Simulation summary

At the rev-vdW-DF2 level, H loss from adsorbed CH₃CH(CH₃)OH to give CH₃CH(CH₃)O* and H* on Ru(0001) after preadsorption of 1.9 C5H5 per nm² (lateral cell area: 1.59 nm²) (remark: this method missed its lab check on clean surfaces' barriers) shows an activation barrier from the adsorbed reactant of 0.55 eV.
At the r²SCAN level, a Zn atom (bonded to 4 O; 3.03 Å from the defect) at interstitial H (charge +1; as a hydroxyl; nearest metals Zn at 2.5 Å, Zn at 2.5 Å, Zn at 2.6 Å, Zn at 2.8 Å and Zn at 2.9 Å) in amorphous gallium-zinc oxide (1:5 Ga:Zn) (remark: not checked against measurements; a learned potential made the glass; includes a lasting rearrangement of the glass; without the cell's charged background, about 0.2 eV higher per unit of positive charge; with the core hole its sign may differ) shows an initial-state Zn 1s binding-energy shift (relative to its element's mean in the defect-free film) of -0.21 eV and an initial-state Zn 1s binding-energy shift (relative to the same atom without the defect) of -0.23 eV.
At the r²SCAN level, a Si vacancy near the SiO₂/Si(111) interface (in Si, d = 4.7 Å from interface 2, site CN = 4 (Si), E_F − E_V(Si) = 0, referenced to Si) (remark: one site in one model; not checked against measurements) shows a formation energy (charge +1) of 3.69 eV, a formation energy (charge 0) of 3.47 eV, a formation energy (charge -1) of 4.11 eV and a formation energy (charge -2) of 5.24 eV.
According to DLPNO-CCSD(T)/CBS//B3LYP-D4 plus ωB97M-V/SMD solvation, the breaking of the Mo-O bond in a cluster model of MoO₃, MoO₂(OH)-OMoO₂OH, on reaction with OH⁻ in the aqueous phase (microsolvated by 3 additional H2O, c(etchant) = 1 mol/L, bond hydrolysis) (remark: this method missed its lab check; the metal has fewer neighbors than in many solids, so may react far more easily than its film; the metal may hold too few waters; ωB97M-V's barriers on metals are below measured ones; forms with a further bridge, which can be much lower, were left out) has a Gibbs energy barrier at 25 °C (largest rise from the reactants or any minimum reached first) of 46.4 kJ/mol and a log10 of the Eyring rate per bond in s⁻¹ (25 °C, 1 mol/L of etchant) of 4.7.
At the r²SCAN level, As-substituted ZnSe (F-43m, 3.12% As occupancy on the Se site, 6.9×10²⁰ cm⁻³) (periodic dopants in charge state q = 0, undoped lattice parameters from r2SCAN) (remark: not checked against measurements) shows a mean linear lattice strain if the cell were freed of -0.014 %, a linear lattice strain per dopant density of -0.20 Å³ and a calculated change in the band gap from the dopants' lattice strain alone of 0.002 eV.
According to transition-state theory on HSE06-D3(BJ)//r2SCAN+rVV10 with a CCSD(T) cluster correction, the reaction GeCl4(g) + H* → GeCl3* + HCl(g) (exchange with a surface group; the two bonds swap partners) at a surface Si atom on Si(111) surface with H termination (lateral cell area of 1.15 nm²) (remark: not checked against measurements) has a log10 of the rate constant of crossing the barrier in s⁻¹ (from the adsorbed state, 800 °C) of 1.7 and a log10 of the rate constant of crossing the barrier in s⁻¹ (from the adsorbed state, 1000 °C) of 3.6.
According to r2SCAN with HSE06 band edges, Ge substituting for As in ordered AlSb₀.₁₂₅As₀.₈₇₅ (space group F-43m) (ordered alloy, 24g Wyckoff site, 4-fold Al coordination, average bond length 2.47 Å) (remark: this method missed its lab check) has a transition level above valence band (0/-1) of 0.29 eV and a transition level below conduction band (0/-1) of 1.36 eV.
According to r²SCAN, a complex of F substituting for N and Mg substituting for Ga in wurtzite gallium nitride (charge state -1) has a Bader charge of N (one atom 2.9 Å from the defect's centre) of -1.61 e, a Bader charge of N (one atom 3.0 Å from the defect's centre) of -1.59 e, a Bader charge of Ga (one atom 3.1 Å from the defect's centre) of 1.62 e, a Bader charge of Ga (one atom 3.2 Å from the defect's centre) of 1.60 e, a Bader charge of Ga (one atom 3.4 Å from the defect's centre) of 1.61 e and a Bader charge of N (one atom 3.4 Å from the defect's centre) of -1.60 e.
At the r²SCAN level, vanadium disilicide (VSi₂) (space group P6₂22) (C40 structure, uniaxial tension along [10-10], all other stress components relaxed) shows a transverse strain (perpendicular to the load and to [-12-10], at 1% tensile strain) of -0.2 %, a transverse strain (perpendicular to the load and to [-12-10], at 2.5% tensile strain) of -0.4 %, a transverse strain (perpendicular to the load and to [-12-10], at 5% tensile strain) of -0.7 %, a transverse strain (perpendicular to the load and to [-12-10], at 7.5% tensile strain) of -1.1 %, a transverse strain (perpendicular to the load and to [-12-10], at 10% tensile strain) of -1.4 % and a transverse strain (perpendicular to the load and to [-12-10], at 12.5% tensile strain) of -1.8 %.
At the ωB97M-V/C-PCM//B3LYP-D4 level, the aqueous-phase scission of the Si-O linkage by H₂PO₄⁻ in the Si(CH₃)₂(OH)-OSiH₃ cluster representing an organosilicate low-κ dielectric (microsolvated by 3 extra waters, 1 mol/L etchant, direct reaction without forming an adduct, not the most favorable path found) (remark: this method missed its lab check) shows a Gibbs energy barrier at 25 °C (largest rise from the reactants or any minimum reached first) of 91.5 kJ/mol.
At the r²SCAN level, a Zn atom (bonded to 4 O; 3.81 Å from the defect) at an O vacancy holding one H (charge -1; as H on metal; the missing O was bonded to 1 Ga and 2 Zn; nearest metals Zn at 1.5 Å, Zn at 2.1 Å, Ga at 2.7 Å, Ga at 2.9 Å and Ga at 3.4 Å) in amorphous gallium-zinc oxide (1:1 Ga:Zn) (remark: such values missed their lab check; a learned potential made the glass; metals trap two of the electrons) shows a quadrupole coupling C_Q of ⁶⁷Zn of 33.8 MHz and a field-gradient asymmetry η of 0.38.
According to r²SCAN, an O atom (bonded to 2 In and 2 Zn; 3.63 Å from the defect) at an O vacancy (charge 0; the missing O was bonded to 3 In and 1 Zn; nearest metals In at 1.7 Å, Zn at 1.9 Å, In at 2.5 Å, In at 2.6 Å and In at 3.2 Å) in amorphous InGaZnO_x (In/Ga/Zn molar ratio 2/1/3) (remark: such values missed their lab check; a learned potential made the glass; includes a lasting rearrangement of the glass) has a quadrupole coupling C_Q of ¹⁷O of -2.87 MHz and a field-gradient asymmetry η of 0.30.
According to PBEsol ΔSCF on r2SCAN+rVV10 geometries, an Al atom (in C2H5Al; bonded to C, and to 3 O of the surface) of the adsorbed product of the step O-H* + O-AlEt2* → (O)2AlEt* + C2H6 (earlier: AlEt3 monomer binds at O-H and loses Et as C2H6) on hydroxylated h-La₂O₃(0001) with 10.0 OH nm⁻² (θ = 0.83 nm⁻²) (remark: not checked against measurements; one of several forms of this termination; the surface is metastable, as it has a lower form; the product may have lower forms; a little less sure, as it converged slowly) has a core-level Al 2p3/2 binding-energy shift (relative to Al bonded to 3 C in gaseous AlEt3) of -2.86 eV.
At the harmonic transition-state theory on rev-vdW-DF2 level, the reaction HCOOH* → HCOO* + H* on Mo(110) precovered with 10.7 CO per nm² (1.12 nm² cell) (remark: this method missed its lab check on clean surfaces' barriers) shows a log10 of the forward rate constant in s⁻¹ (200 °C) of 6.3, a log10 of the forward rate constant in s⁻¹ (300 °C) of 7.6, a log10 of the forward rate constant in s⁻¹ (400 °C) of 8.5 and a log10 of the backward rate constant in s⁻¹ (300 °C, per site at unit coverages) of -0.9.
According to RPBE on rescaled r2SCAN geometries, a substrate-free layer, 3.92 nm thick, parallel to the (0001) plane of ditantalum nitride (Ta₂N) (space group P-3m1) (24 atomic planes, both surfaces ending in Ta 1.26 Å above the adjacent N plane as cut) has a density of states at the Fermi level of 0.402 states/(eV atom).
At the r2SCAN+rVV10 level, O₃ adsorbed on tetragonal SrTiO₃(001) with a hydroxylated SrO termination carrying 3.3 OH shared between two Sr atoms and 3.3 lattice OH per square nanometre (adsorbed without dissociation, 0.83/nm²) (remark: not checked against measurements; the gap nearly closes, so it's sensitive to the cell and method; the real surface's reconstruction is left out; the surface is metastable, as it has a lower form; at best metastable, as a reacted form is lower in r2SCAN+rVV10) shows an adsorption energy (negative if bound) of -1.02 eV.